Simulation summary

Crystal; Symmetry; Functional; Result
LuAgZn2; Fm-3m; DFT-r2SCAN; "density 9.855 g cm⁻³; ⟨d_NN⟩ 2.829 Å; a 6.532 Å; mean bond length between the Lu site and its 8 nearest neighbours 2.829 Å"
Y₂TiIn₂; Immm; AM05; magnetic moment per atom 0.3 μ_B/atom